Calculated properties

PET-OMat-S (machine-learned potential) gives Ga6NPSb4 (space group Pmm2) a highest zone-centre vibration of the computed cell of 531.1 cm⁻¹.
rVV10 predicts that HgBr2 (space group Cmc21) has a highest zone-centre vibration of the computed cell of 212.7 cm⁻¹.
PET-OMat-S (machine-learned potential) predicts that Fe2CoSi (space group C2/m) has a highest zone-centre vibration of the computed cell of 356.6 cm⁻¹.
GGA-PBEsol predicts that PtAlGe (space group #216) has a highest zone-centre vibration of the computed cell of 273.0 cm⁻¹.
HSE predicts that ZnCdO4 (space group P21/c) has a highest zone-centre vibration of the computed cell of 962.1 cm⁻¹ and an energy of mixing from ZnO2 and CdO2 in the Pa-3 structure of 29.27 meV/atom.
r²SCAN+rVV10 predicts that ZnS (zinc sulfide) (space group #180) has a highest zone-centre vibration of the computed cell of 338.9 cm⁻¹.
PET-OMat-S+D3(BJ) (machine-learned potential) predicts that Cd3S2Se (space group #5) has a highest zone-centre vibration of the computed cell of 293.6 cm⁻¹.
r²SCAN+D4 predicts that Rb2Cd2F4BrCl (space group #107) has a highest zone-centre vibration of the computed cell of 429.7 cm⁻¹.
r²SCAN gives α-BaZrP2O8 a highest zone-centre vibration of the computed cell of 1192 cm⁻¹.
HSE gives tetragonal strontium tungstate a highest zone-centre vibration of the computed cell of 955.3 cm⁻¹.
HSE predicts that Rb3Cr3Te5S (space group #8) has a highest zone-centre vibration of the computed cell of 261.1 cm⁻¹, a largest spin moment on one atom of 3.327 μB and an energy of mixing from RbCrS2 and RbCrTe2 in the R3m structure of 31.73 meV/atom.
PET-OMAD-S (machine-learned potential) gives CaZn2AlGa (space group #22) a highest zone-centre vibration of the computed cell of 272.2 cm⁻¹ and an energy of mixing from CaZn2Al2 and CaZn2Ga2 in the I4/mmm structure of -3.780 meV/atom.
HSE gives Pb2SeS (space group C2/m) a highest zone-centre vibration of the computed cell of 203.4 cm⁻¹.
r²SCAN+D3(BJ) gives YBO2S (space group #36) a highest zone-centre vibration of the computed cell of 1510 cm⁻¹.
GGA-PBEsol predicts that BaZrO3 (barium zirconate) (space group #148) has a highest zone-centre vibration of the computed cell of 642.3 cm⁻¹.
r²SCAN predicts that cubic antiperovskite Sr3GeO has a highest zone-centre vibration of the computed cell of 362.8 cm⁻¹.